1. clean monoclinic ZrO2(001), ordered monolayer of the amine C4H11N (R-NH2 → RNH2*, R = butyl), 3.73 molecules per square nanometre, with 1 in the computational cell: r2SCAN+rVV10 on rev-vdW-DF2 geometries (remark: this kind of calculation missed its lab check; such changes were mostly too negative; the surface may rebuild to a lower form) work function shift ΔΦ on coating (vacuum-level step, excluding band bending) -2.37 eV
2. clean (10-10) facet of GaN, ordered monolayer of the sulfonic acid C8H18O3S (R-SO3H → RSO3* + H*, R = octyl, H* on a surface anion), 2.43 molecules per square nanometre, with 2 in the computational cell: BEEF-vdW on rev-vdW-DF2 geometries (remark: this kind of calculation missed its lab check; such changes were mostly too negative) work function shift ΔΦ on coating (vacuum-level step, excluding band bending) -0.03 eV
3. hydroxylated α-Al2O3(0001) (15.3 bridging OH/nm²), ordered monolayer of the silanetriol C6H7F9O3Si (O-H* + R-Si(OH)3 → O-Si(OH)2R* + H2O, R = 1H,1H,2H,2H-perfluorohexyl), 2.56 molecules per square nanometre, with 1 in the computational cell: optB88-vdW on rev-vdW-DF2 geometries (remark: this kind of calculation missed its lab check; such changes were mostly too negative; the silanes aren't cross-linked) work function shift ΔΦ on coating (vacuum-level step, excluding band bending) 0.86 eV
4. clean iridium (111) surface, ordered monolayer of the phosphonic acid C8H19O3P (R-PO(OH)2 → RPO3* + H2, R = octyl), 4.49 molecules per square nanometre, with 2 in the computational cell: rev-vdW-DF2 (remark: this kind of calculation missed its lab check; such changes were mostly too negative) WF shift vs. uncoated substrate -1.86 eV
5. clean nickel (111) surface, ordered monolayer of the carboxylic acid C5H10O2 (R-COOH → RCOO* + ½ H2, R = butyl), 5.5 molecules per square nanometre, with 2 in the computational cell: optB88-vdW on rev-vdW-DF2 geometries (remark: this kind of calculation missed its lab check; such changes were mostly too negative; noisy by about 0.05 eV) WF shift vs. uncoated substrate -1.51 eV
6. unpassivated (110) face of rutile-structured GeO2, ordered monolayer of the amine C12H27N (R-NH2 → RNH2*, R = dodecyl), 4.2 molecules per square nanometre, with 3 in the computational cell: rev-vdW-DF2 (remark: this kind of calculation missed its lab check; sensitive to the slab's thickness; such changes were mostly too negative; not every molecule is bonded to the surface) work function shift ΔΦ on coating (vacuum-level step, excluding band bending) -2.91 eV
7. clean monoclinic HfO2(001), ordered monolayer of the thiol C11H25NS (R-SH → RS* + H*, R = 11-aminoundecyl, H* on a surface anion), 2.53 molecules per square nanometre, with 2 in the computational cell: BEEF-vdW on rev-vdW-DF2 geometries (remark: this kind of calculation missed its lab check; such changes were mostly too negative; the surface may rebuild to a lower form) work function shift ΔΦ on coating (vacuum-level step, excluding band bending) -0.67 eV
8. bare wurtzite ZnO(10-10), ordered monolayer of the alcohol C12H26O (R-OH → RO* + H*, R = dodecyl, H* on a surface anion), 3.98 molecules per nm², 2 per cell: rev-vdW-DF2 (remark: this kind of calculation missed its lab check; such changes were mostly too negative; protons moved, so the layer isn't quite the equation's product) work function shift ΔΦ on coating (vacuum-level step, excluding band bending) -0.99 eV
9. clean platinum (111) surface, ordered monolayer of the alcohol C10H5F17O (R-OH → RO* + ½ H2, R = 1H,1H,2H,2H-perfluorodecyl), 3 molecules per square nanometre, with 1 in the computational cell: BEEF-vdW on rev-vdW-DF2 geometries (remark: this kind of calculation missed its lab check; such changes were mostly too negative) WF shift vs. uncoated substrate -0.16 eV
10. bare tetragonal SrTiO3(001), TiO2-ended, ordered monolayer of the carboxylic acid C7H6O2 (R-COOH → RCOO* + H*, R = phenyl, H* on a surface anion), 2.2 molecules per square nanometre, with 2 in the computational cell: r2SCAN+rVV10 on rev-vdW-DF2 geometries (remark: this kind of calculation missed its lab check; such changes were mostly too negative) work function shift ΔΦ on coating (vacuum-level step, excluding band bending) -1.14 eV
11. bare TiN(100), ordered monolayer of the amine C10H6F17N (R-NH2 → RNH2*, R = 1H,1H,2H,2H-perfluorodecyl), 3.74 molecules per nm², 2 per cell: r2SCAN+rVV10 on rev-vdW-DF2 geometries (remark: this kind of calculation missed its lab check; such changes were mostly too negative) WF shift vs. uncoated substrate -0.31 eV
12. clean (10-10) facet of AlN, ordered monolayer of the carboxylic acid C8H8O2 (R-COOH → RCOO* + H*, R = benzyl, H* on a surface anion), 4.32 molecules per square nanometre, with 2 in the computational cell: rev-vdW-DF2 (remark: this kind of calculation missed its lab check; such changes were mostly too negative) work function shift ΔΦ on coating (vacuum-level step, excluding band bending) -0.78 eV
13. clean (110) facet of RuAl, ordered monolayer of the amine C4H11N (R-NH2 → RNH2*, R = butyl), 3.19 molecules per square nanometre, with 2 in the computational cell: optB88-vdW on rev-vdW-DF2 geometries (remark: this kind of calculation missed its lab check; r2SCAN+rVV10's magnetism here may be an artefact; such changes were mostly too negative; noisy by about 0.05 eV) WF shift vs. uncoated substrate -2.30 eV
14. clean (110) facet of RuO2, ordered monolayer of the alcohol C4H10O (R-OH → RO* + H*, R = butyl, H* on a surface anion), 2.55 molecules per square nanometre, with 1 in the computational cell: BEEF-vdW on rev-vdW-DF2 geometries (remark: this kind of calculation missed its lab check; r2SCAN+rVV10's magnetism here may be an artefact; such changes were mostly too negative; without spin, though the layer may be magnetic) WF shift vs. uncoated substrate -0.86 eV
15. theta-TaN(0001) terminated by Ta, ordered monolayer of the thiol C6H6S (R-SH → RS* + ½ H2, R = phenyl), 3.84 molecules per square nanometre, with 2 in the computational cell: rev-vdW-DF2 (remark: this kind of calculation missed its lab check; such changes were mostly too negative; a ring has leant over, and binds through its carbons) WF shift vs. uncoated substrate -2.19 eV
16. bare Rh(111), ordered monolayer of the phosphonic acid C11H25O4P (R-PO(OH)2 → RPO3H* + ½ H2, R = 11-hydroxyundecyl), 4.6 molecules per nm², 2 per cell: optB88-vdW on rev-vdW-DF2 geometries (remark: this kind of calculation missed its lab check; such changes were mostly too negative; noisy by about 0.05 eV) WF shift vs. uncoated substrate -1.65 eV
17. clean (110) facet of NiAl, ordered monolayer of the phosphonic acid C10H6F17O3P (R-PO(OH)2 → RPO3* + H2, R = 1H,1H,2H,2H-perfluorodecyl), 2.89 molecules per square nanometre, with 1 in the computational cell: r2SCAN+rVV10 on rev-vdW-DF2 geometries (remark: this kind of calculation missed its lab check; such changes were mostly too negative) WF shift vs. uncoated substrate 0.02 eV
18. bare rutile SnO2(110), ordered monolayer of the phosphonic acid C11H25O4P (R-PO(OH)2 → RPO3H* + H*, R = 11-hydroxyundecyl, H* on a surface anion), 4.66 molecules per nm², 2 per cell: BEEF-vdW on rev-vdW-DF2 geometries (remark: this kind of calculation missed its lab check; sensitive to the slab's thickness; such changes were mostly too negative; not every molecule is bonded to the surface; a proton has passed between the heads, so the equation gives their average form) work function shift ΔΦ on coating (vacuum-level step, excluding band bending) -0.94 eV
19. clean aluminum (111) surface, ordered monolayer of the alkyne C20H38 (R-C≡CH → RCC* + ½ H2, R = octadecyl), 3.63 molecules per square nanometre, with 1 in the computational cell: optB88-vdW on rev-vdW-DF2 geometries (remark: this kind of calculation missed its lab check; such changes were mostly too negative; noisy by about 0.05 eV; a thicker slab binds a little more weakly) WF shift vs. uncoated substrate -1.16 eV
20. clean palladium (111) surface, ordered monolayer of the carboxylic acid C19H38O2 (R-COOH → RCOO* + ½ H2, R = octadecyl), 3.81 molecules per square nanometre, with 1 in the computational cell: rev-vdW-DF2 (remark: this kind of calculation missed its lab check; r2SCAN+rVV10's magnetism here may be an artefact; such changes were mostly too negative) WF shift vs. uncoated substrate -1.09 eV
21. bare CoSi2(111), ending in a Si-Co-Si trilayer, ordered monolayer of the thiol C4H10S (R-SH → RS* + ½ H2, R = butyl), 4.1 molecules per square nanometre, with 2 in the computational cell: BEEF-vdW on rev-vdW-DF2 geometries (remark: this kind of calculation missed its lab check; such changes were mostly too negative) WF shift vs. uncoated substrate -1.77 eV
22. clean silver (111) surface, ordered monolayer of the thiol C12H23F3S (R-SH → RS* + ½ H2, R = 12,12,12-trifluorododecyl), 3.97 molecules per square nanometre, with 2 in the computational cell: optB88-vdW on rev-vdW-DF2 geometries (remark: this kind of calculation missed its lab check; without the metal adatoms that real thiolates bind; such changes were mostly too negative; noisy by about 0.05 eV) WF shift vs. uncoated substrate 0.44 eV
23. bare Co(0001), ordered monolayer of the phosphonic acid C11H26NO3P (R-PO(OH)2 → RPO3H* + ½ H2, R = 11-aminoundecyl), 3.81 molecules per nm², 1 per cell: BEEF-vdW on rev-vdW-DF2 geometries (remark: this kind of calculation missed its lab check; such changes were mostly too negative) WF shift vs. uncoated substrate -2.27 eV
24. clean gold (111) surface, ordered monolayer of the alkyne C14H26 (R-C≡CH → RCC* + ½ H2, R = dodecyl), 3.92 molecules per square nanometre, with 2 in the computational cell: r2SCAN+rVV10 on rev-vdW-DF2 geometries (remark: this kind of calculation missed its lab check; such changes were mostly too negative; without the herringbone reconstruction) WF shift vs. uncoated substrate -1.91 eV